Simulation summary

Compound	Theory	Shortest Sb-C distance (centre to ligand) [Å]	Longest Sb-C distance (centre to ligand) [Å]	Sb-N distance (centre to ligand) [Å]	Intrinsic atomic orbital charge on the central Sb [e]	Bader charge on the central Sb [e]
gaseous SbMe2(NMe2)	PBE0-D3(BJ)	2.149	2.162	2.040	0.88	1.27